First-principles data

Compound; Case; Functional; Remark; ²⁹Si isotropic hf coupling (Axx + Ayy + Azz)/3 [MHz]; Anisotropic ²⁹Si hyperfine constant b (A∥ = a + 2b) [MHz]
4H-SiC; vanadium substituting for silicon next to phosphorus substituting for silicon, 4H polytype, charge 0, spin 1, on the quasi-cubic site of Si and the quasi-cubic site of Si, about C1 symmetry, nucleus: Si with 4 C at 1.85 to 1.90 Å, 3.04 Å from the atom with the most spin; DD-PBE0 on HSE06 geometries; the isotropic part lacks core polarization; -17.2; -0.81
c-Si; bismuth–gold complex (Bi_{Si}–Au_{Si}), charge -1, spin 1/2, about C1 symmetry, nucleus: Si with 4 Si at 2.36 to 2.37 Å, 3.81 Å from the atom with the most spin, mean of 2 alike; PBEsol on HSE06 geometries; the isotropic part lacks core polarization; -21.5; -3.32